OH-terminated amorphous Al2O3 (7.2 OH nm⁻²), surface Al atom (bonded to 5 O, and to O of the adsorbate; 1.9 Å below the adsorbate-free surface's top heavy atom) beside intact adsorbed acetic acid, θ = 0.90 nm⁻²; PBEsol ΔSCF on r2SCAN+rVV10 geometries (remark: one small patch, and a learned potential made the glass; the surface is metastable, as it has a lower form; its calibration, in a metal, may not carry over); Al 2p3/2 core ionization energy (relative to the vacuum level of the surface with no adsorbate, calibrated using one experimental peak) 79.60 eV
clean NiAl(110), Al atom (bonded to H and N, and to 2 Ni of the surface) of intact adsorbed AlH3(NMe3), θ = 1.08 nm⁻²; r2SCAN ΔSCF on r2SCAN+rVV10 geometries (remark: its lab check passed, but had no case like this; its calibration, in a metal, may not carry over); Al 2p3/2 binding energy (referenced to the Fermi level, calibrated to one measured line) 73.24 eV
clean RuAl(110), surface Al atom (bonded to 6 Ru and 4 Al, and to C of the adsorbate; level with the adsorbate-free surface's top heavy atom) beside reacted GaMe3 (split into CH3Ga (on Ru), CH3 (on Ru) and CH3 (on Al and Ru)), θ = 1.00 nm⁻²; PBEsol ΔSCF on r2SCAN+rVV10 geometries (remark: its lab check passed, but had no case like this; its calibration, in a metal, may not carry over; other products may be lower); Al 2p3/2 binding energy (referenced to the Fermi level, calibrated to one measured line) 72.22 eV
bare Al(111), surface Al atom (bonded to 6 Al, and to N of the adsorbate; 0.6 Å above the adsorbate-free surface's top heavy atom) beside the adsorbed product of the step SiMe3(NMe2) → SiMe3* + NMe2*, coverage 0.91 per nm²; PBEsol ΔSCF on r2SCAN+rVV10 geometries (remark: its lab check passed, but had no case like this; the product may have lower forms); Al 2p3/2 binding energy (referenced to the Fermi level, calibrated to one measured line) 72.77 eV; Al 2p3/2 core-level shift with respect to the substrate line 0.13 eV
(101) surface of α-cristobalite SiO2 with a single-silanol density of 4.9 nm⁻², Al atom (in AlCl2; bonded to 2 Cl, and to 2 O of the surface) of the adsorbed product of the step O-H* + AlCl3 → O-AlCl2* + HCl, θ = 0.61 nm⁻²; PBEsol ΔSCF on r2SCAN+rVV10 geometries (remark: its lab check passed, but had no case like this; its calibration, in a metal, may not carry over; the product may have lower forms); Al 2p3/2 core ionization energy (relative to the vacuum level of the surface with no adsorbate, calibrated using one experimental peak) 80.77 eV
AlN(10-10), with one OH on each top Al and one H on each top N, surface Al atom (bonded to 4 N; 2.6 Å below the surface's top heavy atom; one of 6 alike); HSE06 ΔSCF on r2SCAN+rVV10 geometries (remark: its lab check passed, but had no case like this; the surface is metastable, as it has a lower form; its calibration, in a metal, may not carry over); Al 2p3/2 CEBE (vs. vacuum, calibrated to one measured line) 78.50 eV